1. AlN, Si-vacancy pair (Si_{Al}–V_{N}), charge +1, spin 1/2, about Cs symmetry, nucleus: Al with 4 N at 1.88 to 1.90 Å, 6.3 Å from the atom with the most spin, mean of 2 alike: PBEsol on HSE06 geometries ²⁷Al quadrupolar coupling constant 1.49 MHz, integrated spin magnetization in the atom's Voronoi volume 0.006 electrons